Calculated properties

We ran r2SCAN on HSE06 geometries on Mg on Ga's site next to Zn on Ga's site in wurtzite GaN (space group P63mc) (charge 0, spin 1, about Cs symmetry, nucleus: Ga with 4 N at 1.91 to 1.96 Å, 3.88 Å from the atom with the most spin, mean of 2 alike) (remark: probably depends on the cell's size) and found that its quadrupole coupling eQVzz/h of ⁶⁹Ga is -10.6 MHz and its net spin on the atom (in its Voronoi cell) is 0.000 electrons. We ran r2SCAN on HSE06 geometries on a Sr_Ga center in beta-Ga2O3 (space group C2/m, No. 12) (charge +1, spin 1, on the Ga site with 6 O at a mean 2.00 Å, about Cs symmetry, nucleus: Ga with 6 O at 1.92 to 2.07 Å, 3.24 Å from the atom with the most spin, mean of 2 alike) (remark: a lower, rearranged state exists) and found that its quadrupole coupling eQVzz/h of ⁶⁹Ga is 9.31 MHz and its net spin on the atom (in its Voronoi cell) is -0.004 electrons.